First-principles data

r²SCAN gives Pb on the In site (Pb(In)) (site 1 of 2) in InGa2N3 [P3m1, No. 156] (1 in 6) a ΔE_sub of 2.4 eV.
SevenNet-l3i5 (machine-learned potential) predicts that the (10-11) surface plane of corundum (Al2O3) (7.9 Å film) has a surface formation energy of 1.9 J/m^2. In the lab, Al2O3 (R-3c) shows a mean surface energy of 1 J/m² (from equilibrium with liquid nickel, sessile drop).
GGA-PBEsol gives Au on the Mg site (Au(Mg)) in K2NiF4-type Rb2MgF4 (1 in 5) a total spin moment m_s of the cell of 1 Bohr magnetons and a largest atomic spin magnetic moment of 0.513 Bohr magnetons.
GGA-PBEsol gives BaSrNF [R3m] a lowest ω_opt(Γ) (< 0 if imaginary) of 81.28 cm⁻¹.
r²SCAN gives the (10-10) surface plane of Au5CuSn6 [P-3m1, No. 164] (3.7 Å film) an E_vac − E_F of 4.5 eV.
GGA-PBE gives the (10-10) surface plane of Al6SbP2As3 [P31m, No. 157] (6.0 Å film) (remark: doubtful: it includes the strain energy of another functional's geometry) a surface formation energy of 0.7 J/m^2.
PET-OMat-S+D3(BJ) (machine-learned potential) gives Te substituting for I (next to 2 Cd) in CdMgBr2I2 [Pmm2] (1 in 8) a ΔE_sub of 1.9 eV.
GGA-PBEsol gives the (110) surface of YAl2N3 [Cmc21] (10.0 Å film) a VBM depth below vacuum of 3.8 eV.
HSE06@PBE gives a sheet of Bi2Sb2STeSe4 [Pm] (2 layers) (remark: doubtful) a VBM depth below vacuum of 5.8 eV.
DFT-LDA predicts that the (11-20) surface of Fe3CoPtNi [P3m1] (6.0 Å film) (remark: doubtful) has a total magnetic moment per atom of 1.8 Bohr magnetons per atom.
DFT-LDA predicts that Si on the P site (Si(P)) (site 5 of 6) in beta-RuP4 (4.17% Si) has a lattice constant a of 4.664 Å, a unit cell dimension b of 7.143 Å, a length of lattice vector c of 7.456 Å, an average distance from the dopant site to its 4 nearest neighbors of 2.320 Å and a volume change per atom of 0.347 %.
vdW-DF-C09 predicts that umangite (Cu3Se2) has a mean density of states in a window of roughly ±0.2 eV centred on E_F of 0.821 states/eV per atom.
GGA-PBE predicts that the (010) surface of orthorhombic NiGe [Pnma] (7.0 Å film) has an average nearest-neighbor distance ⟨d_NN⟩ of 2.348 Å, a film thickness (nucleus to nucleus) of 5.270 Å and a shortest interatomic distance of 2.335 Å.
GGA-PBE predicts that the (101) surface plane of SrBaH4 [P4/mmm, No. 123] (14.1 Å film) has a VBM depth below vacuum of 4.0 eV.
GGA-PBE predicts that Mg3Zn5Te8 [Cm, No. 8] has a hole conductivity effective mass (directional harmonic mean) of 0.300 m_e and an excess enthalpy over a mechanical mixture of P63mc MgTe and P63mc ZnTe of 13.35 meV/atom.
PET-MAD-S 1.6 (machine-learned potential) predicts that Al on the Ti site (Al(Ti)) in TiSiC2 [P3m1, No. 156] (1 in 9) has a ΔE_sub of 1.2 eV.
r2SCAN+rVV10 predicts that InSbTe3 [C2/m, No. 12] has a calculated band-gap energy of 0.0 eV.
HSE gives a (10-10) film of CdSe (about 11 Å thick, with Te for the outermost Se) a calculated band-gap energy of 1.6 eV.
r²SCAN gives F on the O site (F(O)) in antifluorite K2O (1 in 8) (remark: doubtful) a total spin moment m_s of the cell of 0.081 Bohr magnetons and a largest atomic spin magnetic moment of 0.001 Bohr magnetons.
revPBE gives Sb on the Hf site (Sb(Hf)) in CdI2-type HfS2 (under +3% of biaxial strain in the (0001) plane, 1 in 9) (remark: doubtful: it includes the strain energy of another functional's geometry) a ΔE_sub of 4.9 eV.
r²SCAN gives the (110) surface plane of HfSnS4 [Imma, No. 74] (10.4 Å film) a surface formation energy of 0.4 J/m^2.
SevenNet-0+D3(BJ) (machine-learned potential) predicts that a neutral Sn-on-Se antisite (Sn(Se)) (site 3 of 3) in Ca3SnSe4 [Pmmm, No. 47] (32-atom cell, from the pure elements) has a formation energy of 3.0 eV.
GGA-PBEsol predicts that a (11-20) film of Ca2N (about 9 Å thick, with Mg for the outermost Ca) has an E_vac − E_F of 3.3 eV.
DFT-LDA predicts that a sheet of HfTaSe4 [C2/m, No. 12] (2 layers) has a mean density of states in a window of roughly ±0.2 eV centred on E_F of 0.393 states/eV per atom.
LAK predicts that Cd2SeS [P-4m2] has a volume per atom of 28 A^3/atom.
GGA-PBE predicts that a neutral W-on-Ta antisite (W(Ta)) (next to 8 Ta) in Ta2W [P4/mmm, No. 123] (24-atom cell, W-rich) has a formation energy of -0.2 eV.
GGA-PBE predicts that the (11-20) surface plane of Ti4CrFe2Ni [R3m, No. 160] (4.2 Å film) (remark: doubtful) has a mean density of states in a window of roughly ±0.2 eV centred on E_F of 1.435 states/eV per atom.
DFT-LDA gives the (110) surface plane of half-Heusler TiPtGe (10.5 Å film) (remark: doubtful: the gap is so narrow that the bands may be crossed or inverted) a calculated minimum vertical band gap of 0.131 eV.
BLYP predicts that the (100) surface of BaCdPF [P4/nmm] (8.6 Å film) has a VBM depth below vacuum of 3.2 eV.
HSE06@PBE gives Rb4MoSeS3 [R3m, No. 160] (remark: doubtful: the k-points may have missed a band edge, or a crossing of bands) a calculated band-gap energy of 1.4 eV.
r²SCAN predicts that Ga on the Ge site (Ga(Ge)) (next to 4 Ge) in SnGe3 [P3m1, No. 156] (1 in 27) has a ΔE_sub of -0.3 eV.
GGA-PBE gives the (010) surface plane of TaWMo2 [Cmm2, No. 35] (9.1 Å film) a mean density of states in a window of roughly ±0.2 eV centred on E_F of 0.805 states/eV per atom.